Compound	Case	Theory	Remark	¹⁷O quadrupolar coupling constant C_Q [MHz]	EFG asymmetry parameter η
amorphous InGaZnO4	O atom (bonded to 2 Ga and 1 Zn; 3.66 Å from the defect) at interstitial H (charge -1; as a hydroxyl; nearest metals Zn at 2.3 Å, In at 2.4 Å, Zn at 2.4 Å, Zn at 2.5 Å and Zn at 2.8 Å)	DFT (r2SCAN)	such values missed their lab check; a learned potential made the glass; it may ionize in a larger cell; metals trap two of the electrons, and in HSE06 such forms are almost never as stable as charge +1; includes a lasting rearrangement of the glass	4.73	0.12